DFT results

[PET-OMAD-S (machine-learned potential)] Pb5 Se1 Te4 (space group I4/mmm): E_f = -0.39 eV/atom